| Compound | Space group | Method | Result |
|---|---|---|---|
| YSc4S5 | Immm, orthorhombic | DFT-r2SCAN | yttrium 4d occupation number per atom 2.3; scandium 3d occupation number per atom 2.0; occupied Sc 3d band center relative to the Fermi level -3.53 eV; sulfur 3p occupation number per atom 4.7; occupied S 3p band center relative to the Fermi level -5.65 eV |
| C20H18N4O4 | P-1, triclinic | r²SCAN+rVV10 | DOS effective mass md* of the conduction band 2.6 m_0; effective density of states at the conduction band edge at room temperature 1e+20 cm⁻³; energy of the next conduction band above the lowest one 1.33 eV; effective mass of holes 8.7 m_0; hole DOS mass mdh 10 m_0; effective density of states at the valence band edge at room temperature 8.5e+20 cm⁻³ |
| YbAm2NbO6 | P2_1/c, monoclinic | DFT-r2SCAN | Nb–O nearest-neighbor distance 2.01 Å; Yb–O nearest-neighbor distance 2.25 Å; Am–O nearest-neighbor distance 2.42 Å |
| K4Y3NpS8 | R-3m, rhombohedral | r²SCAN+rVV10 | saturation magnetic polarisation Js 0.11 T |